Calculated properties

2H-aluminum nitride, pair made of a sulfur dopant on a nitrogen site and a missing nitrogen atom (S_N–v_N), in its lowest form at each charge by HSE (remark: not checked against measurements) -> formation energy change ΔE_form at the VBM for defect charge -1 and a -1.5% hydrostatic change in cell volume 283 meV, formation energy change ΔE_form at the VBM for defect charge -1 and a +1.5% hydrostatic change in cell volume -288 meV, change in defect formation energy at -2% biaxial strain in the (001) plane for charge state -1, with the Fermi level at the VBM 551 meV, change in defect formation energy at +2% biaxial strain in the (001) plane for charge state -1, with the Fermi level at the VBM -706 meV, strain-induced shift in formation energy for the lowest-energy defect orientation, uniaxial stress along [100], -1% strain, q = -1, E_F = E_VBM 60 meV, strain-induced shift in formation energy for the lowest-energy defect orientation, uniaxial stress along [100], +1% strain, q = -1, E_F = E_VBM -176 meV
diamond cubic silicon in Fd-3m, No. 227, pair made of sulfur on a lattice site and sulfur on a lattice site (S_Si–S_Si), in its lowest form at each charge by HSE -> formation energy change ΔE_form at the VBM for defect charge +1 and a -1.5% hydrostatic change in cell volume -5 meV, formation energy change ΔE_form at the VBM for defect charge +1 and a +1.5% hydrostatic change in cell volume 1 meV, ΔE_f at -2% biaxial strain in the (001) plane, lowest-energy defect orientation, q = +1, E_F = E_VBM 12 meV, ΔE_f at +2% biaxial strain in the (001) plane, lowest-energy defect orientation, q = +1, E_F = E_VBM 86 meV, strain-induced shift in formation energy for the lowest-energy defect orientation, uniaxial stress along [110], -1% strain, q = +1, E_F = E_VBM 11 meV, strain-induced shift in formation energy for the lowest-energy defect orientation, uniaxial stress along [110], +1% strain, q = +1, E_F = E_VBM -11 meV
diamond-cubic Ge in Fd-3m, Sb on Ge's site next to interstitial H, in its lowest form at each charge by HSE -> change in defect formation energy at -1.5% volumetric strain under hydrostatic deformation, charge state 0 102 meV, change in defect formation energy at +1.5% volumetric strain under hydrostatic deformation, charge state 0 -100 meV, ΔE_f at -2% biaxial strain in the (001) plane, lowest-energy defect orientation, q = 0 173 meV, ΔE_f at +2% biaxial strain in the (001) plane, lowest-energy defect orientation, q = 0 -178 meV, E_form(ε = -1%) − E_form(ε = 0), uniaxial σ ∥ [110], q = 0, lowest-energy orientation 32 meV, E_form(ε = +1%) − E_form(ε = 0), uniaxial σ ∥ [110], q = 0, lowest-energy orientation -55 meV
wurtzite gallium nitride in P63mc, No. 186, pair made of a beryllium dopant on a gallium site and a calcium dopant on a gallium site (Be_Ga–Ca_Ga), in its lowest form at each charge by HSE (remark: not checked against measurements) -> formation energy change ΔE_form at the VBM for defect charge -1 and a -1.5% hydrostatic change in cell volume 63 meV, formation energy change ΔE_form at the VBM for defect charge -1 and a +1.5% hydrostatic change in cell volume -70 meV, change in defect formation energy at -2% biaxial strain in the (001) plane for charge state -1, with the Fermi level at the VBM 72 meV, change in defect formation energy at +2% biaxial strain in the (001) plane for charge state -1, with the Fermi level at the VBM -303 meV, strain-induced shift in formation energy for the lowest-energy defect orientation, uniaxial stress along [100], -1% strain, q = -1, E_F = E_VBM -30 meV, strain-induced shift in formation energy for the lowest-energy defect orientation, uniaxial stress along [100], +1% strain, q = -1, E_F = E_VBM -72 meV